Simulation summary

[r2SCAN+rVV10] bare InP(110) surface, etch step *InF + F2(g) → *InF-F + F (on 1 P) (F2 splitting its F-F bond; once the site has reacted with 1 F2), in-plane supercell area: 1.47 nm2: equilibrium length of the newly formed In-F bond in the optimized product structure = 2.28 angstrom